an In vacancy near the interface of HfO2 on In-terminated InAs(001), 3.5 Å into the InAs from interface 2, the lower cation-terminated (001) face of InAs against HfO2, at a site bonded to 4 As, Fermi level at the VBM of InAs, against tetragonal In / HSE06 (remark: one site in one model; the defect moves or rebonds away from this site; a hybrid's energy for a metal is a doubtful reference; not checked against measurements) / E^f (q = +1): 1.91 eV
Ga at the Si site near the Si3N4-on-GaN polar-face interfaces, interface 1 between GaN (Ga face, (0001)) and amorphous Si3N4, 5.6 Å into the Si3N4, 4 N nearest neighbours / r2SCAN (remark: one site in one model; includes a wider rearrangement of the stack; involves a charge at which the stack's own anions bond to each other; its depth differs with its charge; the same calculation in HSE06 missed its lab check) / effective correlation energy U_eff at charge state 0: 0.10 eV
tetragonal GaAlSb2 (space group No. 115), substitutional Nb impurity at the Ga site, alloy with an ordered atomic arrangement / r2SCAN+rVV10 / Q_Bader(Nb), q = +1: 1.07 e / Q_Bader(Nb), q = 0: 0.98 e
gaseous Pt(OH)(dmap), name: (1-dimethylamino-2-propoxo)(hydroxo)platinum / ωB97X-D3(BJ) / center-to-ligand d_min(Pt–O): 1.912 Å / largest Pt–O separation between centre and ligand: 1.939 Å / distance between Pt and N: 2.086 Å / minimum bond angle θ(N–Pt–O): 82 ° / largest nitrogen–platinum–oxygen bond angle: 162 ° / O–Pt–O valence angle: 116 °
ZnF2(101), reaction Zn(hfac)* + F* + Hhfac(g) → Zn(hfac)2* + HF(g) at a top Zn atom (originally bonded to 5 F), cell area 1.32 nm² / ωB97M-V//r2SCAN+rVV10 (remark: not checked against measurements; a state may be metastable) / reaction energy of the ligand's uptake: -0.37 eV
amorphous In-Zn oxide (In:Zn = 1:1), O atom (neighbours Zn at 1.91 Å (which has 4 O), Zn at 1.91 Å (4 O), In at 2.11 Å (5 O); 3.05 Å from the defect) at interstitial H (charge -1; as H on metal; nearest metals Zn at 1.6 Å, Zn at 1.7 Å, In at 3.3 Å, Zn at 3.5 Å and In at 3.6 Å) / LAK on r2SCAN geometries (remark: such values missed their lab check; a learned potential made the glass; usually not the lowest form at this charge) / ¹⁷O quadrupolar coupling constant C_Q: 4.22 MHz / asymmetry parameter of the nuclear quadrupole interaction: 0.49
bare GaN(10-10), recoil ejection of Ga from the surface, kick 25° from the outward normal at a random open azimuth to the Ga atom, which has 3 Ga-N bonds to the surface and lies 0.26 Å below the highest atom, 0.99 nm² cell at 0 K, one trajectory after a recoil of 10.73 eV / r2SCAN molecular dynamics / normal translational energy E_n of Ga at time 11.44 fs: 7.76 eV / normal translational energy E_n of Ga at time 22.7 fs: 6.14 eV / normal translational energy E_n of Ga at time 35.57 fs: 4.68 eV / normal translational energy E_n of Ga at time 49.97 fs: 3.81 eV / normal translational energy E_n of Ga at time 66.08 fs: 2.96 eV / normal translational energy E_n of Ga at time 85.73 fs: 2.28 eV
β-Si3N4(0001) with 6.0 Si-H and 6.0 NH per nm², etch step (*N)2(*NH)SiH + H2O(g) → (*N)2SiH(OH)···*NH2 (H2O adding across the Si-N back bond (to *NH)), 1.50 nm² cell / HSE06-D3(BJ)//r2SCAN+rVV10 with a CCSD(T) cluster correction (remark: not checked against measurements) / adsorption energy of the pre-reaction complex (negative if exothermic): -0.36 eV / energy change on forming the product from the separated reactants: 0.60 eV
MgO (magnesium oxide), substitutional N impurity at the O site neighboring a substitutional Na impurity at the Mg site, charge -1, spin 1/2, about C4v symmetry, nucleus: O with 6 Mg at 2.08 to 2.13 Å, 3.01 Å from the atom with the most spin, mean of 4 alike / HSE06 / ¹⁷O A_iso: 1.74 MHz / anisotropic part b of the ¹⁷O hyperfine interaction (A∥ = a_iso + 2b): -0.16 MHz / ¹⁷O quadrupole coupling constant: 0.34 MHz / nuclear quadrupole coupling asymmetry η: 0.12 / net spin within the atom's Voronoi cell: -0.001 electrons / N_p↑ − N_p↓ in the atom's PAW sphere: -0.001 electrons
an isolated pair of neutral La and Pb atoms, lowest electronic state found, relative to the separate atoms / scalar-relativistic MP2 (remark: not checked against measurements; lacks spin-orbit coupling, which matters here) / V(r = 2.2 Å): 1.832 eV / V(r = 2.4 Å): -0.538 eV / V(r = 2.6 Å): -1.450 eV
HCl-adsorbed hydroxylated hexagonal La2O3(0001) (6.7 HCl nm⁻², rearranged OH termination), cell area 1.20 nm² / rev-vdW-DF2//r2SCAN+rVV10 (remark: a rebuilt layer, which a real surface needn't reach) / ΔE_vac vs. the unmodified surface (referenced to the potential deep in the slab): 2.01 eV
amorphous In-Ga-O with In:Ga = 1:5, hydroxyl's O at interstitial H (charge -1; with two electrons trapped on metals) / r2SCAN ΔSCF (remark: a learned potential made the glass; without the cell's charged background, about 0.2 eV higher per unit of positive charge; some sites may ionize in a larger cell; some sites aren't minima in HSE06; most sites include a lasting rearrangement of the glass; most sites are probably less stable than at charge +1) / O 1s core-level shift (CLS) averaged over 33 sites and referenced to the mean O binding energy in the defect-free film: 0.83 eV / O 1s core-level binding energy shift relative to the O average in the defect-free film (minimum over 33 sites): 0.16 eV / O 1s chemical shift with respect to the average O 1s binding energy in the defect-free film, highest of 33 sites: 1.94 eV / mean O 1s binding energy of the 11 sites bound to 2 Ga minus that of all O atoms in the defect-free film: 0.97 eV / mean O 1s binding energy of the 4 sites bound to 3 Ga minus that of all O atoms in the defect-free film: 1.17 eV / ΔBE(O 1s) vs. the defect-free film's O mean, avg. of the 12 sites bonded to 1 In + 1 Ga: 0.62 eV